{"compound": "Ge22Si14Te12Se52 glass (at.%)", "method": "r2SCAN+rVV10", "remark": "a learned potential made the glass; this method failed its lab check; its conductivities tend to be low", "Allen–Feldman κ at 100 K [W/m·K]": 0.127, "Allen–Feldman κ at 150 K [W/m·K]": 0.135, "Allen–Feldman κ at 200 K [W/m·K]": 0.139, "Allen–Feldman κ at 250 K [W/m·K]": 0.141, "Allen–Feldman κ at 400 K [W/m·K]": 0.143, "Allen–Feldman κ at 500 K [W/m·K]": 0.144}
{"compound": "(HfO2)0.65(ZrO2)0.35 glass", "method": "r2SCAN+rVV10", "remark": "a learned potential made the glass; this method failed its lab check; its conductivities tend to be low", "Allen–Feldman κ at 100 K [W/m·K]": 0.423, "Allen–Feldman κ at 150 K [W/m·K]": 0.590, "Allen–Feldman κ at 200 K [W/m·K]": 0.717, "Allen–Feldman κ at 250 K [W/m·K]": 0.808, "Allen–Feldman κ at 400 K [W/m·K]": 0.955, "Allen–Feldman κ at 500 K [W/m·K]": 1.00}
{"compound": "(SnO2)0.81(In2O3)0.19 glass", "method": "r2SCAN+rVV10", "remark": "a learned potential made the glass; this method failed its lab check; its conductivities tend to be low", "Allen–Feldman κ at 600 K [W/m·K]": 0.918}
{"compound": "(ZnO)0.449(SnO2)0.289(GeO2)0.193(Al2O3)0.07 glass", "method": "r2SCAN+rVV10", "remark": "a learned potential made the glass; this method failed its lab check; its conductivities tend to be low", "Allen–Feldman κ at 100 K [W/m·K]": 0.433, "Allen–Feldman κ at 150 K [W/m·K]": 0.573, "Allen–Feldman κ at 200 K [W/m·K]": 0.668, "Allen–Feldman κ at 250 K [W/m·K]": 0.734, "Allen–Feldman κ at 400 K [W/m·K]": 0.839, "Allen–Feldman κ at 500 K [W/m·K]": 0.871}
{"compound": "Si0.61Al0.24Ca0.15O1.346N0.256 glass", "method": "r2SCAN+rVV10", "remark": "a learned potential made the glass; this method failed its lab check; its conductivities tend to be low", "Allen–Feldman κ at 600 K [W/m·K]": 1.17}
{"compound": "amorphous Al46Zr30Si15Hf9 oxide", "method": "r2SCAN+rVV10", "remark": "a learned potential made the glass; this method failed its lab check; its conductivities tend to be low", "Allen–Feldman κ at 100 K [W/m·K]": 0.437, "Allen–Feldman κ at 150 K [W/m·K]": 0.644, "Allen–Feldman κ at 200 K [W/m·K]": 0.799, "Allen–Feldman κ at 250 K [W/m·K]": 0.912, "Allen–Feldman κ at 400 K [W/m·K]": 1.10, "Allen–Feldman κ at 500 K [W/m·K]": 1.16}
{"compound": "amorphous As5Se70Te25", "method": "r2SCAN+rVV10", "remark": "a learned potential made the glass; this method failed its lab check; its conductivities tend to be low", "Allen–Feldman κ at 600 K [W/m·K]": 0.128}
{"compound": "(HfO2)0.936(La2O3)0.064 glass", "method": "r2SCAN+rVV10", "remark": "a learned potential made the glass; this method failed its lab check; its conductivities tend to be low", "Allen–Feldman κ at 100 K [W/m·K]": 0.410, "Allen–Feldman κ at 150 K [W/m·K]": 0.561, "Allen–Feldman κ at 200 K [W/m·K]": 0.675, "Allen–Feldman κ at 250 K [W/m·K]": 0.757, "Allen–Feldman κ at 400 K [W/m·K]": 0.889, "Allen–Feldman κ at 500 K [W/m·K]": 0.929}
{"compound": "(Ta2O5)0.24(Bi2O3)0.093(TeO2)0.667 glass", "method": "r2SCAN+rVV10", "remark": "a learned potential made the glass; this method failed its lab check; its conductivities tend to be low", "Allen–Feldman κ at 600 K [W/m·K]": 0.658}
{"compound": "Ge17Sb50Se33 glass (at.%)", "method": "r2SCAN+rVV10", "remark": "a learned potential made the glass; this method failed its lab check; its conductivities tend to be low", "Allen–Feldman κ at 100 K [W/m·K]": 0.146, "Allen–Feldman κ at 150 K [W/m·K]": 0.152, "Allen–Feldman κ at 200 K [W/m·K]": 0.155, "Allen–Feldman κ at 250 K [W/m·K]": 0.156, "Allen–Feldman κ at 400 K [W/m·K]": 0.157, "Allen–Feldman κ at 500 K [W/m·K]": 0.158}
{"compound": "Ge40Si27Se33 glass (at.%)", "method": "r2SCAN+rVV10", "remark": "a learned potential made the glass; this method failed its lab check; its conductivities tend to be low", "Allen–Feldman κ at 100 K [W/m·K]": 0.211, "Allen–Feldman κ at 150 K [W/m·K]": 0.233, "Allen–Feldman κ at 200 K [W/m·K]": 0.243, "Allen–Feldman κ at 250 K [W/m·K]": 0.249, "Allen–Feldman κ at 400 K [W/m·K]": 0.255, "Allen–Feldman κ at 500 K [W/m·K]": 0.256}
{"compound": "Ge21Te51Se28 glass (at.%)", "method": "r2SCAN+rVV10", "remark": "a learned potential made the glass; this method failed its lab check; its conductivities tend to be low", "Allen–Feldman κ at 600 K [W/m·K]": 0.125}
{"compound": "amorphous Hf50Si24Ba15Ti11 oxide", "method": "r2SCAN+rVV10", "remark": "a learned potential made the glass; this method failed its lab check; its conductivities tend to be low", "Allen–Feldman κ at 100 K [W/m·K]": 0.317, "Allen–Feldman κ at 150 K [W/m·K]": 0.422, "Allen–Feldman κ at 200 K [W/m·K]": 0.502, "Allen–Feldman κ at 250 K [W/m·K]": 0.560, "Allen–Feldman κ at 400 K [W/m·K]": 0.659, "Allen–Feldman κ at 500 K [W/m·K]": 0.692}
{"compound": "amorphous Pb45Nb27Zr20Bi8 oxide", "method": "r2SCAN+rVV10", "remark": "a learned potential made the glass; the cells have voids; this method failed its lab check; its conductivities tend to be low", "Allen–Feldman κ at 100 K [W/m·K]": 0.258, "Allen–Feldman κ at 150 K [W/m·K]": 0.346, "Allen–Feldman κ at 200 K [W/m·K]": 0.410, "Allen–Feldman κ at 250 K [W/m·K]": 0.455, "Allen–Feldman κ at 400 K [W/m·K]": 0.527, "Allen–Feldman κ at 500 K [W/m·K]": 0.549}
{"compound": "As10Se76S14 glass (at.%)", "method": "r2SCAN+rVV10", "remark": "a learned potential made the glass; this method failed its lab check; its conductivities tend to be low", "Allen–Feldman κ at 100 K [W/m·K]": 0.120, "Allen–Feldman κ at 150 K [W/m·K]": 0.125, "Allen–Feldman κ at 200 K [W/m·K]": 0.127, "Allen–Feldman κ at 250 K [W/m·K]": 0.128, "Allen–Feldman κ at 400 K [W/m·K]": 0.129, "Allen–Feldman κ at 500 K [W/m·K]": 0.129}
{"compound": "Ge15Sb35Se50 glass (at.%)", "method": "r2SCAN+rVV10", "remark": "a learned potential made the glass; this method failed its lab check; its conductivities tend to be low", "Allen–Feldman κ at 100 K [W/m·K]": 0.147, "Allen–Feldman κ at 150 K [W/m·K]": 0.155, "Allen–Feldman κ at 200 K [W/m·K]": 0.159, "Allen–Feldman κ at 250 K [W/m·K]": 0.160, "Allen–Feldman κ at 400 K [W/m·K]": 0.162, "Allen–Feldman κ at 500 K [W/m·K]": 0.163}
{"compound": "(La2O3)0.357(HfO2)0.571(Bi2O3)0.071 glass", "method": "r2SCAN+rVV10", "remark": "a learned potential made the glass; this method failed its lab check; its conductivities tend to be low", "Allen–Feldman κ at 100 K [W/m·K]": 0.392, "Allen–Feldman κ at 150 K [W/m·K]": 0.521, "Allen–Feldman κ at 200 K [W/m·K]": 0.611, "Allen–Feldman κ at 250 K [W/m·K]": 0.672, "Allen–Feldman κ at 400 K [W/m·K]": 0.764, "Allen–Feldman κ at 500 K [W/m·K]": 0.790}
{"compound": "(SiO2)0.969(La2O3)0.031 glass", "method": "r2SCAN+rVV10", "remark": "a learned potential made the glass; the cells have voids; this method failed its lab check; its conductivities tend to be low", "Allen–Feldman κ at 100 K [W/m·K]": 0.423, "Allen–Feldman κ at 150 K [W/m·K]": 0.586, "Allen–Feldman κ at 200 K [W/m·K]": 0.701, "Allen–Feldman κ at 250 K [W/m·K]": 0.785, "Allen–Feldman κ at 400 K [W/m·K]": 0.936, "Allen–Feldman κ at 500 K [W/m·K]": 0.991}
{"compound": "(HfO2)0.6(Al2O3)0.25(ZrO2)0.15 glass", "method": "r2SCAN+rVV10", "remark": "a learned potential made the glass; this method failed its lab check; its conductivities tend to be low", "Allen–Feldman κ at 600 K [W/m·K]": 1.11}
{"compound": "Ge44Te32Se24 glass (at.%)", "method": "r2SCAN+rVV10", "remark": "a learned potential made the glass; this method failed its lab check; its conductivities tend to be low", "Allen–Feldman κ at 100 K [W/m·K]": 0.157, "Allen–Feldman κ at 150 K [W/m·K]": 0.165, "Allen–Feldman κ at 200 K [W/m·K]": 0.169, "Allen–Feldman κ at 250 K [W/m·K]": 0.170, "Allen–Feldman κ at 400 K [W/m·K]": 0.172, "Allen–Feldman κ at 500 K [W/m·K]": 0.173}
{"compound": "amorphous Si62H38 at 1.868 g/cm³", "method": "r2SCAN+rVV10", "remark": "a learned potential made the glass; this method failed its lab check; its conductivities tend to be low", "Allen–Feldman κ at 600 K [W/m·K]": 0.531}
{"compound": "amorphous C46Si35B11N8 at 2.866 g/cm³", "method": "r2SCAN+rVV10", "remark": "a learned potential made the glass; this method failed its lab check; its conductivities tend to be low", "Allen–Feldman κ at 600 K [W/m·K]": 1.74}
{"compound": "amorphous Zr55Ti45 oxide", "method": "r2SCAN+rVV10", "remark": "a learned potential made the glass; this method failed its lab check; its conductivities tend to be low", "Allen–Feldman κ at 100 K [W/m·K]": 0.496, "Allen–Feldman κ at 150 K [W/m·K]": 0.724, "Allen–Feldman κ at 200 K [W/m·K]": 0.889, "Allen–Feldman κ at 250 K [W/m·K]": 1.01, "Allen–Feldman κ at 400 K [W/m·K]": 1.19, "Allen–Feldman κ at 500 K [W/m·K]": 1.25}
{"compound": "(SiO2)0.772(CaO)0.169(Al2O3)0.058 glass", "method": "r2SCAN+rVV10", "remark": "a learned potential made the glass; this method failed its lab check; its conductivities tend to be low", "Allen–Feldman κ at 600 K [W/m·K]": 1.03}
{"compound": "amorphous BaTiO3", "method": "r2SCAN+rVV10", "remark": "a learned potential made the glass; this method failed its lab check; its conductivities tend to be low", "Allen–Feldman κ at 100 K [W/m·K]": 0.316, "Allen–Feldman κ at 150 K [W/m·K]": 0.394, "Allen–Feldman κ at 200 K [W/m·K]": 0.448, "Allen–Feldman κ at 250 K [W/m·K]": 0.488, "Allen–Feldman κ at 400 K [W/m·K]": 0.554, "Allen–Feldman κ at 500 K [W/m·K]": 0.576}
{"compound": "(SnO2)0.8(In2O3)0.081(ZnO)0.119 glass", "method": "r2SCAN+rVV10", "remark": "a learned potential made the glass; this method failed its lab check; its conductivities tend to be low", "Allen–Feldman κ at 600 K [W/m·K]": 0.934}
{"compound": "As15Se85 glass (at.%)", "method": "r2SCAN+rVV10", "remark": "a learned potential made the glass; this method failed its lab check; its conductivities tend to be low", "Allen–Feldman κ at 100 K [W/m·K]": 0.123, "Allen–Feldman κ at 150 K [W/m·K]": 0.129, "Allen–Feldman κ at 200 K [W/m·K]": 0.131, "Allen–Feldman κ at 250 K [W/m·K]": 0.133, "Allen–Feldman κ at 400 K [W/m·K]": 0.134, "Allen–Feldman κ at 500 K [W/m·K]": 0.135}
{"compound": "amorphous Sb16Te76Se8", "method": "r2SCAN+rVV10", "remark": "a learned potential made the glass; this method failed its lab check; its conductivities tend to be low", "Allen–Feldman κ at 100 K [W/m·K]": 0.149, "Allen–Feldman κ at 150 K [W/m·K]": 0.155, "Allen–Feldman κ at 200 K [W/m·K]": 0.157, "Allen–Feldman κ at 250 K [W/m·K]": 0.158, "Allen–Feldman κ at 400 K [W/m·K]": 0.159, "Allen–Feldman κ at 500 K [W/m·K]": 0.159}
{"compound": "(SiO2)0.675(La2O3)0.238(Al2O3)0.086 glass", "method": "r2SCAN+rVV10", "remark": "a learned potential made the glass; this method failed its lab check; its conductivities tend to be low", "Allen–Feldman κ at 600 K [W/m·K]": 0.775}
{"compound": "(SiO2)0.77(MgO)0.23 glass", "method": "r2SCAN+rVV10", "remark": "a learned potential made the glass; this method failed its lab check; its conductivities tend to be low", "Allen–Feldman κ at 100 K [W/m·K]": 0.432, "Allen–Feldman κ at 150 K [W/m·K]": 0.604, "Allen–Feldman κ at 200 K [W/m·K]": 0.724, "Allen–Feldman κ at 250 K [W/m·K]": 0.809, "Allen–Feldman κ at 400 K [W/m·K]": 0.961, "Allen–Feldman κ at 500 K [W/m·K]": 1.02}
{"compound": "(Ga2O3)0.451(In2O3)0.189(ZnO)0.361 glass", "method": "r2SCAN+rVV10", "remark": "a learned potential made the glass; this method failed its lab check; its conductivities tend to be low", "Allen–Feldman κ at 100 K [W/m·K]": 0.461, "Allen–Feldman κ at 150 K [W/m·K]": 0.600, "Allen–Feldman κ at 200 K [W/m·K]": 0.692, "Allen–Feldman κ at 250 K [W/m·K]": 0.754, "Allen–Feldman κ at 400 K [W/m·K]": 0.851, "Allen–Feldman κ at 500 K [W/m·K]": 0.880}
{"compound": "Ag11Se60S29 glass (at.%)", "method": "r2SCAN+rVV10", "remark": "a learned potential made the glass; this method failed its lab check; its conductivities tend to be low", "Allen–Feldman κ at 600 K [W/m·K]": 0.151}